Calculated properties

Calculations on a Ga atom (bonded to 4 O; 3.61 Å from the defect) at interstitial H (charge -1; as H on metal; nearest metals Ga at 1.7 Å, In at 2.3 Å, Ga at 2.5 Å, Ga at 2.6 Å and Zn at 3.1 Å) in amorphous InGaZnO4 (cooled at 270 K/ps) with HSE06 on r²SCAN geometries (remark: such values missed their lab check; a learned potential made the glass; usually not the lowest form at this charge) yield a C_Q(⁷¹Ga) of 10.8 MHz.